First-principles data

| formula | space group | system | lab value | functional | remark | result |
|---|---|---|---|---|---|---|
| In6GaBi2 | C2/m | (100)-oriented surface, t_film = 9.2 Å | - | GGA-PBEsol | - | D(E) averaged from about 0.2 eV below to about 0.2 eV above EF 0.526 states/eV per atom |
| Hf5BN4 | I4/m | - | - | SCAN+rVV10 | - | D(E) averaged from about 0.4 eV below to about 0.4 eV above EF 0.238 states/eV per atom |
| Hf2PtSe3Te3 | - | bromine on the selenium site (Br_Se) (site 2 of 3) in a sheet, 1-in-9 replacement | - | DFT-LDA | doubtful: it includes the strain energy of another functional's geometry | ΔE_sub -0.95 eV |
| Y4Sc3 | I4/mmm | (101) surface, 13.6 Å film | - | HSE | - | computed Eg 0.00 eV |
| LaRh2Si2N | I4/mmm | (100) surface, 8.0 Å film | - | WC | - | D(E) averaged from about 0.2 eV below to about 0.2 eV above EF 0.473 states/eV per atom |
| ordered PtS0.75Se1.25 | - | bismuth on the platinum site (Bi_Pt) (site 4 of 4) in a sheet, 25% Bi substitution | - | LAK | doubtful | cell spin magnetic moment 0.429 μ_B; highest spin magnetic moment among all atomic sites 0.083 μ_B |
| BaPt4In6 | P-6m2 | neutral indium-on-platinum antisite defect (In_Pt) (8-fold site), simulation box of 33 atoms | - | r²SCAN | - | D(E) averaged from about 0.4 eV below to about 0.4 eV above EF 0.337 states/eV per atom |
| RhAl3 | P63/mmc | (11-20)-oriented surface, t_film = 10.6 Å | - | r2SCAN+D3(BJ) | - | D(E) averaged from about 0.2 eV below to about 0.2 eV above EF 0.249 states/eV per atom |
| Mg2Cd2S3Te | P3m1 | (11-20)-oriented surface, t_film = 8.4 Å | - | HSE | - | surface energy γ 0.31 J m-2 |
| TiW2NbSe8 | P-6m2 | In substituting for W, 12.5% In | - | rVV10 | - | D(E) averaged from about 0.4 eV below to about 0.4 eV above EF 0.533 states/eV per atom |
| BaPt4Pd8 | C2/m | neutral platinum-on-palladium antisite defect (Pt_Pd) (14-fold site), relative to the pure elements, supercell of 26 atoms | - | r²SCAN | - | ΔEf 0.16 eV |
| La3Ni4Si2 | C2/m | - | - | r2SCAN+rVV10 | - | ΔHf -0.58 eV per atom |
| Sc4FeRh3 | I4/mmm | (100) surface, 8.9 Å film | - | r²SCAN | doubtful | surface energy γ 1.69 J m-2 |
| Mg4Ag3Ge | R-3m | - | - | SevenNet-l3i5 (machine-learned potential) | - | atomic volume 18.8 Å^3/atom |
| Hf4InGaC2 | C2/m | - | - | GGA-PBEsol | - | ΔHf -0.80 eV per atom |
| CuH3NCl | I213 | neutral copper vacancy (V_Cu), relative to the pure elements, supercell of 48 atoms | - | DFT-LDA | doubtful: it includes the strain energy of another functional's geometry | ΔEf 1.60 eV |
| tetragonal Rb2PdH4 | I4/mmm, tetragonal | K substitutional on Rb, 1 in 8 | - | HSE | - | computed largest gap near EF 3.841 eV; computed HOMO-LUMO gap 3.841 eV |
| Sr2Ga2Ge | C2/m | neutral krypton interstitial (Kr_i), simulation box of 30 atoms | - | DFT-LDA | - | D(E) averaged from about 0.4 eV below to about 0.4 eV above EF 0.436 states/eV per atom |
| NiAuSn4 | P4/mmm | neutral carbon interstitial (C_i), relative to the pure elements, supercell of 24 atoms | - | vdW-DF-C09 | doubtful: it includes the strain energy of another functional's geometry | ΔEf 3.21 eV |
| Tl2GeS3 | P-1 | Bi substituting for Ge, 1 in 6 | undoped Tl2GeS3 (P-1): band gap = 2.3 eV | vdW-DF | - | computed largest gap near EF 1.481 eV; computed HOMO-LUMO gap 0.000 eV |
| V8Sn | I4/mmm | (101)-oriented surface, t_film = 5.8 Å | - | r²SCAN | - | average distance from each atom to its closest neighbor 2.410 Å; separation of the film's two opposite outermost atomic planes 4.283 Å; shortest interatomic distance d_min 2.290 Å |
| K3ScV2O8 | P-3m1 | barium on the potassium site (Ba_K) (12-fold site), 16.7% Ba substitution | - | r2SCAN+rVV10 | - | cell spin magnetic moment 1 μ_B; highest spin magnetic moment among all atomic sites 0.274 μ_B |
| TlSe-type InGaSe2 | I4/mcm | (100) surface, 12.2 Å film | - | r²SCAN | - | D(E) averaged from about 0.2 eV below to about 0.2 eV above EF 0.165 states/eV per atom |
| chalcopyrite CdSnSb2 | - | - | - | GGA-PBEsol | - | atomic volume 34.3 Å^3/atom |
| TaPt2S2Se4 | Cm | sheet, 1 layer | - | HSE06+D3(BJ) | doubtful: it includes the strain energy of another functional's geometry | ΔHf -0.42 eV per atom |
| Au4AgCu2 | Pbam | neutral gold-on-silver antisite defect (Au_Ag), relative to the pure elements, supercell of 28 atoms | - | GGA-PBEsol | - | ΔEf -0.04 eV |
| CoPd2 | C2/m | (001)-oriented surface, t_film = 11.9 Å | - | HSE | - | D(E) averaged from about 0.2 eV below to about 0.2 eV above EF 0.271 states/eV per atom; spin polarization near the Fermi level -24.75 %; highest spin magnetic moment among all atomic sites 2.455 μ_B |
| Pt3Se4Te2 | R3 | bromine on the tellurium site (Br_Te) (site 2 of 2), 1-in-8 replacement | - | TM | - | D(E) averaged from about 0.4 eV below to about 0.4 eV above EF 0.345 states/eV per atom |
| Ca4AuAgN2 | Amm2 | (010)-oriented surface, t_film = 7.0 Å | - | HISS | - | ionization potential 3.23 eV |
| K2H2FeOF5 | C2/c | calcium on the potassium site (Ca_K), 1-in-8 replacement | - | WC | - | cell spin magnetic moment 19 μ_B; highest spin magnetic moment among all atomic sites 4.050 μ_B |
| L12 TaIr3 | - | tungsten on the tantalum site (W_Ta), 1-in-8 replacement | - | PET-OMat-S (machine-learned potential) | - | ΔE_sub 1.45 eV |
| Hf3Zr3NiSb2 | P31m | neutral Ni-on-Hf antisite, 27-atom cell, from the pure elements | - | MS-B86bl | doubtful: it includes the strain energy of another functional's geometry | ΔEf 1.17 eV |